Simulation summary

We ran r2SCAN-D4//ωB97X-D3(BJ) on the gas-phase ion-pair formation e⁻ + Si(NMe2)3(OMe) → Si(NMe2)2(OMe)⁻ + NMe2⁺ (rearranged) + e⁻ (remark: not checked against measurements) and found that its 0 K thermochemical threshold energy is 8.96 eV.
When dissociation of adsorbed Mo((CH3)3CN)2(N(CH3)2)2 into Mo((CH3)3CN)(N(CH3)2)2 and (CH3)3CN, both adsorbed, on molybdenum (321) precovered by 7.8 H atoms per square nanometre (1.67 nm² cell) is calculated with r2SCAN+rVV10//rev-vdW-DF2 (remark: the same calculation in rev-vdW-DF2 missed its lab check on clean surfaces' barriers; the clean surface's value is doubtful), the transition-state energy relative to that on the clean surface, both referenced to the gas phase is 0.67 eV.
When a Si atom (bonded to 4 O at 1.59 to 1.85 Å; 2.7 Å from the defect's centre; 5.6 Å into the amorphous SiO2 from the interface) at an O vacancy (charge +2; 5.5 Å into the amorphous SiO2 from the interface) in a stack of SiO2/GaN(1-100) interface is calculated with PBEsol ΔSCF on HSE06 geometries (remark: atoms' shifts narrowly missed their lab check; one small model of the interface; the frozen core made Si's shifts 12% too large in test molecules), the Si 2p core-level shift relative to the same atom in the defect-free structure is 2.33 eV, the initial-state part of the defect-induced Si 2p BE shift (same atom, with vs. without the defect) is 2.56 eV and the contribution of final-state screening to the silicon 2p XPS shift compared with the same atom without the defect is -0.23 eV.
We ran PBEsol on randomly placed Mg atoms on Ta sites in Ta in Im-3m (3.0 per 100 lattice sites) and found that its shortest Mg–Mg distance is 2.83 Å, its minimum interatomic distance r_min for Mg-Ta pairs is 2.87 Å and its shortest Ta–Ta distance is 2.75 Å.
When an O atom (bonded to 3 Ga; 2.68 Å from the defect) at interstitial H (charge -1; as H on metal; nearest metals Zn at 1.6 Å, Ga at 1.8 Å, Ga at 2.7 Å, Ga at 2.8 Å and Ga at 2.8 Å) in amorphous gallium zinc oxide with an atomic Ga:Zn ratio of 5:1 is calculated with r²SCAN (remark: not checked against measurements; a learned potential made the glass; usually not the lowest form at this charge; without the cell's charged background, about 0.2 eV higher per unit of positive charge; with the core hole its sign may differ), the ΔEB(O 1s, initial state) with respect to the pristine-film O average is -0.08 eV and the initial-state O 1s core-level binding energy shift relative to the same atom in the defect-free structure is -0.35 eV.
When TS1 for Si–O cleavage by H3PO4 in the SiO2 cluster model Si(OH)3-OSi(OH)3 in aqueous solution (2 further explicit waters, etchant at 1 mol/L, associative path; at this point: Si-O forms) is calculated with ωB97M-V/SMD//B3LYP-D4, the WBI(Si–O_leaving) is 0.69, the charge of the central Si in Knizia's intrinsic atomic orbital scheme is 1.92 e, the q_IAO(leaving O) is -1.02 e and the Wiberg bond index of the forming Si–O bond is 0.22.
When rutile-phase TiO2 containing 1 Mg and 1 W in place of Ti atoms per 16 formula units (lowest arrangement found, stress-free, space group Fmm2, the ideal rutile cell's axes a ≤ b) is calculated with LDA (remark: not checked against measurements), the unit cell parameter a is 4.565 Å, the lattice constant b is 4.565 Å, the lattice parameter c is 2.927 Å, the volume per formula unit is 30.50 Å3 and the maximum deviation of the cell angles from 90° is 0.2 deg.
When O on C's site in C in Fd-3m (net spin 1 μB at charge -1 and 0 μB at charge -2) is calculated with r²SCAN (remark: one charge would lose its carrier to a band; such barriers missed their lab check, and real ones can be far lower), the ΔEb for electron capture, q = -1 (classical, from potential energy curves along the configuration coordinate) is 0.42 eV and the Eb (Marcus), electron capture, q = -1 is 0.35 eV.
We ran HSE06 on r2SCAN geometries on an O atom (bonded to 3 In and 1 Ga; 2.70 Å from the defect) at an O vacancy holding one H (charge -1; as H on metal; the missing O was bonded to 3 In and 1 Ga; nearest metals Ga at 1.7 Å, In at 1.9 Å, In at 2.4 Å, In at 2.5 Å and In at 3.6 Å) in amorphous In-Ga oxide (In:Ga = 3:1) (remark: such values missed their lab check; a learned potential made the glass; it may ionize in a larger cell; metals trap two of the electrons, and in HSE06 such forms are almost never as stable as charge +1) and found that its ¹⁷O quadrupole coupling constant (C_Q) is -2.69 MHz.
We ran rev-vdW-DF2//r2SCAN+rVV10 on the ligand transfer F* + AlCl(CH3)2 → Cl* + AlF(CH3)2, which hands Cl to a top In atom (originally bonded to 6 F; already with 1 Cl in place of as many F) on InF3(01-12) surface (1.17 nm² cell) (remark: r2SCAN+rVV10 missed its lab check on barriers; a barrierless path may exist; a higher saddle may lie on the way; a lower path may exist; a more strongly bound state lies off this path; other bonds change too; the barrier may be largely the molecule's release from another site) and found that its highest overall barrier between any state and a later state, with the desorption step counted is 1.99 eV.
We ran HSE06 on the Mn–vacancy complex (Mn_Ga–V_N) in alpha-gallium mononitride (charge +1, spin 2, about Cs symmetry, nucleus: Ga with 4 N at 1.94 to 1.98 Å, 3.19 Å from the atom with the most spin, mean of 2 alike) (remark: the isotropic part lacks core polarization) and found that its ⁶⁹Ga principal hyperfine coupling constant (smallest in magnitude) is 15.5 MHz, its gallium-69 hyperfine parameter along the principal axis of second-strongest coupling is 15.9 MHz and its principal value of A(⁶⁹Ga) with the greatest magnitude is 19.3 MHz.
When the reaction Ga-O + HF → Ga-F + H-O of one molecule with one Ga-O bond in amorphous phase of Ga2O3 (at one 1.84 Å bond picked as typical, with the attacked Ga bonded to 5 O, and the leaving O to 3 Ga at angles of 99° and 129° to the bond) is calculated with rev-vdW-DF2 on r2SCAN+rVV10 geometries (remark: not checked against measurements; a learned potential made the glass; other bonds change too; the search is unsure in glasses with a metal), the energy of the molecular precursor state relative to the gas-phase molecule plus the empty glass is -0.59 eV.